Mg on the Ti site next to Mg on the Ti site in rutile titania (P4<sub>2</sub>/mnm, tetragonal) (charge -1, spin 1/2, about C1 symmetry, nucleus: O with 3 Ti at 1.90 to 2.01 Å, 2.53 Å from the atom with the most spin) was studied in DD-PBE0 on HSE06 geometries (remark: this charge is never the stable one), where its isotropic ¹⁷O hyperfine coupling a equals -2.98 MHz, its axial ¹⁷O hyperfine coupling b (A∥ = a + 2b) equals -2.60 MHz and its net spin on the atom (in its Voronoi cell) equals 0.013 electrons.
Within rev-vdW-DF2, the band of the Si-O stretch of OH bonded to Hf and Si (one mode per cell) at the reacting site after the step Ge-O-H* + Hf(NMe2)4 → Ge-O-Hf(NMe2)3* + HNMe2 (earlier: GeCl4 binds at O-H and loses Cl as HCl, then H2O replaces the grafted group's Cl with OH, releasing HCl (three times)) on α-cristobalite SiO2(101) with 4.9 single silanols per nm² (1.6 nm² cell) (remark: such values missed their lab check in r2SCAN+rVV10; the product may have lower forms) is found to have a harmonic wavenumber of 849 cm-1.
Within RPBE//rev-vdW-DF2, adsorbed HCO on Rh(211) (cyclopentadienyl precoverage 1.7 nm⁻²) (simulation cell of 1.78 nm² in the surface plane) (remark: the same calculation in rev-vdW-DF2 missed its lab check on clean surfaces; the search may have missed a lower arrangement of the layer; the clean surface's cell may differ in width) is found to have a change in adsorption energy from the clean surface (positive if weaker) of -0.35 eV.
an extra Zr atom in amorphous HfO2 (charge +3, Fermi level at mid-gap, mean over cells' lowest sites) was studied in HSE06 on r2SCAN geometries (remark: not checked against measurements; a learned potential made the glass; charge or spin leaves the guest in some cells), where its solution energy (against a free Zr atom) equals -9.04 eV.